Q: What does PBEsol give for a (100)-oriented slab of CuAl₈ (slab thickness ca. 8 Å, Miller indices {110} referred to the underlying cubic lattice)?
A: The density of electronic states g(E) within roughly 0.2 eV on either side of the Fermi level is 0.367 states/eV per atom.

Task: estimate the r2SCAN result for a neutral Ga vacancy in Hf3GaN in Cmcm (30-atom cell, from the pure elements).
Answer: defect formation enthalpy ΔHf 3.04 eV

Q: What does HISS give for BaYNO in No. 29?
A: The theoretical direct band gap is 3.359 eV.

Task: estimate the r2SCAN result for TiCoSi₄(112̄0) in No. 166 (3.6 Å thick layer).
Answer: density of electronic states g(E) within roughly 0.2 eV on either side of the Fermi level 0.471 states/eV per atom

Q: What does r2SCAN+SOC give for a neutral Pd-on-Sn antisite in ZrPdSn in P63/mmc (36-atom cell)?
A: The density of electronic states g(E) within roughly 0.4 eV on either side of the Fermi level is 0.511 states/eV per atom.

Q: What does r2SCAN give for a neutral Na monovacancy (V(Na)) (site 2 of 3) in Na₃LuCl₆ in No. 146 (simulation box of 30 atoms)?
A: The average nearest-neighbor outward relaxation at the defect site is 0.036 Å and the maximum host-atom displacement is 0.197 Å.

Q: What does HSE12s give for CaBi₂O₄(110) in No. 43 (8.2 Å thick layer)?
A: The theoretical direct band gap is 2.637 eV.

Q: What does PBEsol give for a neutral Co monovacancy (V(Co)) (next to 12 Co) in Co₇Ga in No. 225 (simulation box of 32 atoms)?
A: The average nearest-neighbor outward relaxation at the defect site is -0.037 Å and the maximum host-atom displacement is 0.037 Å.